First-principles data

formula & space group & case & theory & remark & result \\
\hline
hydrogen–scandium neutral-atom pair in isolation & - & most stable electronic state found, E = 0 for the dissociated atoms & scalar-relativistic CCSD(T) & not checked against measurements & energy relative to the separated atoms at R = 0.05 Å 4310.2 eV; energy relative to the separated atoms at R = 0.07 Å 2755.3 eV; energy relative to the separated atoms at R = 0.1 Å 1647.2 eV; energy relative to the separated atoms at R = 0.125 Å 1168.1 eV; energy relative to the separated atoms at R = 0.15 Å 873.2 eV; energy relative to the separated atoms at R = 0.2 Å 540.8 eV \\
CHNH adsorbed on Si/Ti-terminated Ti5Si3(0001) & - & - & rev-vdW-DF2 & the program warned about an electronic state & net Bader charge of the adsorbate -1.53 e; adsorption-induced work function shift Δφ for a surface area of 1.44 nm² per adsorbate -0.37 eV; highest harmonic vibrational frequency of the adsorbate 3273 cm-1 \\
amorphous InGaZnO_x (In/Ga/Zn molar ratio 4/1/1) & - & O atom (bonded to 2 In and 1 Ga; 3.87 Å from the defect) at interstitial H (charge -1; as a hydroxyl; nearest metals In at 2.3 Å, Zn at 2.4 Å, In at 2.5 Å, Zn at 2.5 Å and In at 2.7 Å) & r2SCAN meta-GGA & such values missed their lab check; a learned potential made the glass; it may ionize in a larger cell; metals trap two of the electrons, and in HSE06 such forms are almost never as stable as charge +1 & C_Q (e²qQ/h) of ¹⁷O 6.04 MHz; η (EFG) 0.37 \\
ruthenium monosilicide & Pm-3m & unsupported 0.62-nm-thick nanosheet with (110) faces, made, 3 atomic layers thick, [1-10] transport direction, T = 300 K & RPBE on rescaled r²SCAN geometries & not checked against measurements & ballistic electrical conductance per unit width with a rigid -0.2 eV shift of the Fermi level 7.14 G₀/nm; ballistic electrical conductance per unit width with a rigid -0.1 eV shift of the Fermi level 6.97 G₀/nm; ballistic electrical conductance per unit width with a rigid +0.1 eV shift of the Fermi level 6.15 G₀/nm; ballistic electrical conductance per unit width with a rigid +0.2 eV shift of the Fermi level 5.45 G₀/nm \\
α-quartz SiO2 & P3221 & interstitial H, net spin 1 μB at charge 0 and 0 μB at charge -1 & r2SCAN meta-GGA & one charge is never the lowest (negative U); this method missed its lab check & acceptor ionization energy (-1/0) 3.87 eV; charge-state transition level (-1/0) under the CBM 2.74 eV \\
H$_{2}$_ads + O_ads -> OH_ads + H_ads on t-WSi$_{2}$(112) (Si-terminated) & - & - & RPBE//rev-vdW-DF2 & not checked against measurements; the surface itself rearranges & reaction energy E$_{rxn}$, non-interacting separate adsorbates -1.13 eV \\
WN & Pm-3m & Si on W's site, rich limits set by the pure elements or spontaneous vacancies, ignoring other compounds & RPBE on r²SCAN geometries & not checked against measurements & defect formation energy of dissolved Si, W-rich chemical potentials, bulk Si reference 2.40 eV; defect formation energy of dissolved Si, N-rich chemical potentials, bulk Si reference 1.93 eV \\
homogeneous gas reaction NbF$_{5}$ + SiCl$_{3}$ → NbF$_{4}$ + SiCl$_{3}$F (abstraction route) & - & - & transition-state theory with Eckart tunneling on ωB97M-V//ωB97X-D3(BJ) & not checked against measurements & log10 of the high-pressure-limit rate constant (cm³ molecule⁻¹ s⁻¹) at 100 °C -16.3; log10 of the high-pressure-limit rate constant (cm³ molecule⁻¹ s⁻¹) at 200 °C -16.1; log10 of the high-pressure-limit rate constant (cm³ molecule⁻¹ s⁻¹) at 300 °C -15.9; log10 of the high-pressure-limit rate constant (cm³ molecule⁻¹ s⁻¹) at 400 °C -15.7 \\
ionizing electron–Mo(CO)(NH3) collision in the gas phase that yields the Mo(NH3) cation, a neutral CO fragment and 2 free electrons & - & - & r²SCAN-D4//ωB97X-D3(BJ) & not checked against measurements & thermodynamic threshold energy at 0 K 7.10 eV \\
osmium & P6$_{3}$/mmc & isolated [2-1-10] wire in vacuum, 0.81 nm in diameter,, 10 atoms in one repeat length & PBEsol on rescaled r²SCAN geometries & functionals differ widely on its moments; its moments gain little, and may vanish with more k-points & g(E$_{F}$), electronic density of states per atom at the Fermi level 1.63 states/(eV atom) \\
CNH$_{2}$(a) → CNH(a) + H(a) on the Ru(10-15) facet & - & - & r²SCAN+rVV10//rev-vdW-DF2 & not checked against measurements & reaction energy E$_{rxn}$, non-interacting separate adsorbates -0.77 eV \\
1.56 at.% Pb-substituted Ge (Fd-3m, impurity density 6.8×10²⁰ cm⁻³) & - & neutral dopants arranged periodically, fixed undoped r2SCAN cell, without spin-orbit interaction, E$_{c}$ evaluated at L & r2SCAN meta-GGA & not checked against measurements & ΔE$_{V}$ on doping (host-core aligned) 0.042 eV; remaining spectral weight at the top of the valence band 98 %; lead character of the valence band edge 2.7 %; doping-induced conduction band edge shift (aligned at the host cores) 0.005 eV; retained spectral weight at the conduction band minimum (CBM) 98 %; Pb character of the CBM 1.4 % \\